Simulation summary

* the reaction RhO(EtCp)* → RhO* + (EtCp)* on Rh(100): rev-vdW-DF2 (remark: this method missed its lab check; a bond is so stretched that an adsorbate may be little more than its pieces; further bonds break past the saddle) intrinsic activation energy of the surface step, from the adsorbed reactant 0.57 eV